Calculations on Ge substituting for Fe in fcc Fe (space group Fm-3m) (1 in 27) with r²SCAN+rVV10 yield an energy of substitution of -0.55 eV.